{"compound": "bare Cu(111)", "system": "intact adsorbed InCp, coverage 1.14 per nm²", "method": "r²SCAN on r²SCAN+rVV10 geometries", "work function after adsorption [eV]": 4.06}